Simulation summary

α-cristobalite SiO2(101) with 4.9 single silanols per nm², reaction O-Si(SiCl3)Cl2* + H2O + NH3 → O-Si(SiCl3)Cl(OH)* + NH3·HCl (co-reactant's ligand exchange; following O-H* + Si2Cl6 → O-Si(SiCl3)Cl2* + HCl; the grafted Si is bonded to one O of the surface; SiCl3 = trichlorosilyl), 1.63 nm² cell by HSE06-D3(BJ)//r2SCAN+rVV10 with a CCSD(T) cluster correction (remark: r2SCAN+rVV10 missed its lab check on barriers) → reaction barrier with respect to the adsorbed initial state 0.26 eV, transition state energy E$_{TS}$ referenced to the non-interacting reactants -0.94 eV, reverse barrier from the adsorbed products 1.16 eV